r2SCAN+D3(BJ) predicts that trigonal SnSi2C3 (P3m1) has an average electron effective mass of 0.31 m0. r²SCAN predicts that cubic MgZnIn4O8 (F-43m) has an average electron effective mass of 0.24 m0.